DFT results

Within rSCAN, a (110) slab of Al1 Ga1 N2 (P4/mmm, No. 123) (4.1 Å thin film) is found to have an electron affinity of 3.14 eV.